DFT results

formula, system, method, remark, ¹⁷O quadrupole coupling constant (C_Q) [MHz]
amorphous InGaZnO4 of low density (5.24 g/cm³), "O atom (bonded to 4 In at 2.16 to 2.28 Å), defect-free, quenched sample 8", HSE06 on r2SCAN geometries, such values missed their lab check; a learned potential made the glass, 1.73